Crystal & Symmetry & System & Theory & Remark & Result \\
\hline
rock-salt sodium bromide & Fm$\bar{3}$m & -2% uniaxial strain parallel to [110] & LDA+SOC & - & electron effective mass 0.30 m₀ \\
SiSe & Cmc21 & - & DFT-LDA & doubtful: it includes the strain energy of another functional's geometry & formation energy -0.2 eV/atom \\